First-principles data

Within r2SCAN-D4/SMD//B3LYP-D4, H$_{3}$PO$_{4}$-induced splitting of Si(GeH$_{3}$)(OH)$_{2}$-GeH$_{3}$ (SiGe model cluster) at its Si–Ge bond under aqueous conditions (3 further explicit waters, etchant at 1 mol/L, associative path) (remark: this method missed its lab check) is found to have a G$_{rel}$ of the 1st intermediate (adduct, T = 25 °C, referenced to separated reactants) of 46.2 kJ mol⁻¹.

Within PBE0-D3(BJ)/SMD//B3LYP-D4, the aqueous cleavage of the Ge-O bond of Ge(OH)3-OGe(OH)3 (a cluster model of GeO2) by HF2⁻ (3 further explicit waters, etchant at 1 mol/L, associative path) (remark: this method missed its lab check) is found to have a G$_{rel}$ of the 1st intermediate (adduct, T = 25 °C, referenced to separated reactants) of 1.4 kJ mol⁻¹.

Within PBE0-D3(BJ)/SMD//B3LYP-D4, Si–C bond breaking by F⁻ in aqueous solution for SiF$_{3}$–CH$_{2}$F, a cluster model of an unexposed or plasma-treated low-k dielectric film (3 further explicit waters, etchant at 1 mol/L, associative path) (remark: this method missed its lab check) is found to have a G$_{rel}$ of the 1st intermediate (adduct, T = 25 °C, referenced to separated reactants) of -28.6 kJ mol⁻¹, a Gibbs free energy change ΔG on going from the separated reactants to the second TS (Si–O bond formation) at 25 °C of -5.5 kJ mol⁻¹, a free energy of intermediate 2 (an adduct) with respect to the isolated reactants at 25 °C of -11.7 kJ mol⁻¹, a free energy of transition state 3 relative to the isolated reactants, Si-C rupture and H transfer, 25 °C of 88.5 kJ mol⁻¹ and a ΔG$_{PC}$ relative to isolated reactants (T = 25 °C) of -129.2 kJ mol⁻¹.

the cleavage of the Si–Ge bond by aqueous OH⁻ in the SiF$_{3}$-Ge(GeH$_{3}$)$_{3}$ cluster model of SiGe (3 further explicit waters, etchant at 1 mol/L, associative path) was studied in ωB97M-V/C-PCM//B3LYP-D4 (remark: this method missed its lab check), where its G$_{rel}$ of the 1st intermediate (adduct, T = 25 °C, referenced to separated reactants) equals -77.5 kJ mol⁻¹, its Gibbs energy at 25 °C of the second transition state, where the silicon–germanium bond breaks, referenced to infinitely separated reactants equals -64.6 kJ mol⁻¹, its second-intermediate free energy referenced to the free reactants (bond broken, entering group bonded to the centre, 25 °C) equals -67.9 kJ mol⁻¹, its ΔG(TS3, Si–O formation) vs. separated reactants at 25 °C equals -67.9 kJ mol⁻¹, its relative Gibbs energy of IM3 at 25 °C (bond broken, new group bound to the center, separated reactants = 0) equals -73.6 kJ mol⁻¹ and its fourth transition-state free energy with respect to infinitely separated reactants (hydrogen transfer, 25 °C) equals -62.2 kJ mol⁻¹.